Simulation summary

| formula | symmetry | case | theory | result |
|---|---|---|---|---|
| Cd2Hg3ZnSe3Te3 | Cm | - | Stillinger-Weber (force field) | shear modulus (VRH average) 20.63 GPa; VRH-averaged elastic modulus E 54.45 GPa; largest normal-mode wavenumber at the simulation cell's Brillouin-zone center 283.6 cm⁻¹; energy of mixing ΔE$_{mix}$ (reference states: Cd$_{5}$ZnSe$_{3}$Te$_{3}$ and Hg$_{5}$ZnSe$_{3}$Te$_{3}$, both in space group Cm) -4.219 meV atom⁻¹; isotropic Poisson ratio (VRH) 0.320; longitudinal acoustic velocity (polycrystalline average) 3.330 km s⁻¹ |
| CdZnTe$_{2}$ | #160 | (11$\bar{2}$0) slab, slab thickness = 8.8 Å | DFT (PBEsol) | electron affinity 3.6 eV |